When AlCu₂ (Cmcm, orthorhombic) is calculated with r²SCAN, the interband imaginary permittivity ε″ at 3 eV is 17 and the interband imaginary permittivity ε″ at 5 eV is 6.3.
We ran r2SCAN+rVV10 on TlAgBiBr6 (P-31c) and found that its interband imaginary permittivity ε″ at 0.5 eV is 6.0, its interband imaginary permittivity ε″ at 0.75 eV is 8.3, its interband imaginary permittivity ε″ at 1 eV is 1.7, its interband imaginary permittivity ε″ at 1.25 eV is 1.6, its interband imaginary permittivity ε″ at 1.5 eV is 1.3 and its interband imaginary permittivity ε″ at 2 eV is 1.0.
We ran r²SCAN on Zn₄Mg₈Y (I4/mmm, tetragonal) and found that its interband imaginary permittivity ε″ at 3 eV is 8.5 and its interband imaginary permittivity ε″ at 5 eV is 2.3.
We ran r²SCAN on Cd₅Li₂O₅ (C2/m, monoclinic) and found that its interband imaginary permittivity ε″ at 0.5 eV is 2.4, its interband imaginary permittivity ε″ at 0.75 eV is 4.5, its interband imaginary permittivity ε″ at 1 eV is 5.4, its interband imaginary permittivity ε″ at 1.25 eV is 6.3, its interband imaginary permittivity ε″ at 1.5 eV is 2.5 and its interband imaginary permittivity ε″ at 2 eV is 1.3.
We ran r²SCAN on La2NiCu2 (C2/m) and found that its interband imaginary permittivity ε″ at 0.5 eV is 88, its interband imaginary permittivity ε″ at 0.75 eV is 56, its interband imaginary permittivity ε″ at 1 eV is 38, its interband imaginary permittivity ε″ at 1.25 eV is 33, its interband imaginary permittivity ε″ at 1.5 eV is 27 and its interband imaginary permittivity ε″ at 2 eV is 17.
When SnZr₂Th (Cmcm, orthorhombic) is calculated with r²SCAN, the interband imaginary permittivity ε″ at 3 eV is 15 and the interband imaginary permittivity ε″ at 5 eV is 7.8.
We ran r²SCAN on β-AuTi₃ and found that its interband imaginary permittivity ε″ at 0.5 eV is 65, its interband imaginary permittivity ε″ at 0.75 eV is 55, its interband imaginary permittivity ε″ at 1 eV is 49, its interband imaginary permittivity ε″ at 1.25 eV is 52, its interband imaginary permittivity ε″ at 1.5 eV is 50 and its interband imaginary permittivity ε″ at 2 eV is 20.
When La2ScZrP4 (P2/m) is calculated with r²SCAN, the interband imaginary permittivity ε″ at 3 eV is 10 and the interband imaginary permittivity ε″ at 5 eV is 8.7.